Calculated properties

Formula & Space group & Case & Method & Binding energy E$_{b}$ of one inserted O atom [eV] & Volume change on inserting one O atom [Å3] & Change in total magnetization of the cell upon insertion of one O atom [Bohr magnetons] \\
\hline
In$_{2}$Mo$_{3}$O$_{12}$ (indium molybdate) & Pbcn & native oxygen interstitial (O$_{\mathrm{i}}$) & r2SCAN & -1.06 & -35.5 & 0.00 \\
Hf$_{5}$Al$_{2}$C$_{3}$ & R$\bar{3}$m & oxygen interstitial defect (O$_{\mathrm{i}}$) & r2SCAN & 4.38 & 7.3 & 0.00 \\
TaNb4C4 & I4/m & interstitial O & PBEsol & 2.67 & 2.3 & 0.00 \\
SrAg9Ga2 & I41/amd & interstitial O & r2SCAN & 2.30 & 6.7 & 0.00 \\